First-principles data

PET-OMat-S (machine-learned potential) run on ZnHg₄CdSe₆ in Cm, no. 8 finished: energy of formation = -0.34 eV per atom